Compound, Symmetry, System, Theory, Remark, Result
m-hafnia, -, "W replacing Hf (W_Hf), net spin moment: 2 μB for charge -2, 1 μB for charge -3, metastable defect configuration for charge -2", HISS, one charge is never the lowest (negative U); the same atoms are lower as another defect; such values missed their lab check, Franck-Condon photoionization energy for electron release from charge -3 1.96 eV
β-silicon nitride, -, "P replacing Si (P_Si), overall spin moment 0 μB when the defect charge is +1, 1 μB when it is 0", HISS, one charge is never the lowest (negative U); such values missed their lab check, "Franck-Condon photoionization energy for electron release from charge 0 3.37 eV; Eem^vert (h⁺ capture, initial q = 0) 3.25 eV"
monoclinic zirconium dioxide, "P21/c, No. 14", "S replacing O (S_O), 3-fold Zr-coordinated O site, mean distance 2.09 Å, total magnetic moment 0 μB for q = +6 and 1 μB for q = +5, metastable configuration for q = +5", HSE06, it has rearranged away from the named sites; one charge is never the lowest (negative U); an unsure charge correction; such energies were too low in their lab check, Franck-Condon photoionization energy for electron release from charge +5 2.18 eV
IGZO (InGaZnO4), "P2/m, No. 10", "Al replacing Ga paired with an O vacancy defect (Al_Ga–Vac_O), ordered cation arrangement, O site bonded to 1 Ga and 3 In at 2.15 Å on average, net magnetization 0 μB (q = +2), 1 μB (q = +1)", r²SCAN, one charge is never the lowest (negative U); the pair isn't bound at some charges; one charge would lose its carrier to a band; such energies were too low in their lab check, "Franck-Condon photoionization energy for electron release from charge +1 0.78 eV; Eem^vert (h⁺ capture, initial q = +1) 1.01 eV"
beta-gallium(III) oxide, -, "O vacancy defect (Vac_O), 4-fold Ga-coordinated O site, mean distance 2.01 Å, total magnetic moment 0 μB for q = +2 and 1 μB for q = +1, metastable configuration for q = +1", HISS, one charge is never the lowest (negative U); such values missed their lab check, Franck-Condon photoionization energy for electron release from charge +1 1.96 eV